Simulation summary

With r2SCAN, we obtain for SrScZn₂ in P4/mmm (remark: metallic, and in good metals electrons carry most of the heat) a bulk-to-shear modulus ratio of 1.72, a compressional wave velocity of 4.24 km s⁻¹, a shear wave velocity of 2.43 km s⁻¹, an average sound velocity of 2.70 km s⁻¹, a characteristic Debye temperature Θ of 282 K and a κ_min of 0.63 W/(m·K).
Calculations on Ba₄TeS₃ in Cmmm with r2SCAN+rVV10 yield an electron effective mass m_e* along the c direction of 0.42 m_e, an effective electron mass in the a direction of 0.43 m_e and an electron m* (∥ b) of 0.49 m_e.
Calculations on Sr4Ir6O19 in I23 with r2SCAN yield a shear modulus of elasticity of 37.0 GPa, a Young's modulus of 100 GPa, a Poisson ratio (ν) of 0.35, a mass per unit volume of 7.53 g cm⁻³, a modulus of hydrostatic compression of 112 GPa and an A_U of 2.2.
With r2SCAN, we obtain for La11Pt4Ga9 in Cmmm a shortest Ga–Ga bond length of 2.82 Å, a closest Pt–Ga contact distance of 2.85 Å, a closest La–Pt contact distance of 2.92 Å and a closest La–Ga contact distance of 3.26 Å.
Calculations on Ni₈Ru in I4/mmm with r2SCAN yield an average net Bader charge per Ni atom of 0.01 e and an average net Bader charge per Ru atom of -0.05 e.
With r2SCAN, we obtain for Zr₆MoIn in R3̄ a magnitude of the Mo quadrupole coupling constant of 1.85 MHz, a position of the highest-frequency peak in the molybdenum NQR spectrum of 0.555 MHz, a V_zz(In) of -0.23 ×10²¹ V/m², an asymmetry parameter of the electric field gradient at In of 0.00, a magnitude of the In quadrupole coupling constant of 4.26 MHz and a position of the highest-frequency peak in the indium NQR spectrum of 0.711 MHz.
With r2SCAN, we obtain for La₂Rh₄Ga₃Ge in P4̄m2 a heat of formation of -0.89 eV/atom.
With r2SCAN, we obtain for α-thorium dicarbide a ⟨V_Bader⟩(Th) of 20.2 Å³ and a ⟨V_Bader⟩(C) of 13.4 Å³.
With r2SCAN, we obtain for kieserite (MgSO₄·H₂O) an energy separation ΔE to the next valence band of 0.01 eV.
Calculations on Li₃Tl₂ in R3̄m with r2SCAN yield a real relative permittivity (n² − k²) at 633 nm of -0.91 and an Im(ε) at 633 nm of 20.
With r2SCAN, we obtain for Sc₂Cr₃Si₄ in P2₁/c a Sc 3d contribution to N(E_F) in states per eV per Sc atom of 0.20, a Cr 3d contribution to N(E_F) in states per eV per Cr atom of 0.36 and a Si 3p contribution to N(E_F) in states per eV per Si atom of 0.046.
Calculations on Li5ThO5 in C2/m with r2SCAN yield a worst-axis ρ_0λ of 185 ×10⁻¹⁶ Ω m² and a transport spin polarization of -100 %.
With r2SCAN, we obtain for Sr₂Ni₃ZnGe₄ in P4̄m2 a density of states at the Fermi energy of 0.45 per eV per atom.
Calculations on AgTe₃ in Im3̄m with r2SCAN+rVV10 yield a reflectance dip wavelength of 420 nm and a reflectance at the local minimum of the reflection spectrum of 18 %.
Calculations on CsRb(BF₄)₂ in R3̄m with r2SCAN yield a m* of holes parallel to the (001) plane of 33 m_e and a hole effective mass along [001] of 18 m_e.
With r2SCAN, we obtain for BaPt2SnSb in P21/m a CIE L* of 78, a redness (a*) of 2, a CIELAB b* of 13 and a chroma C* of 14.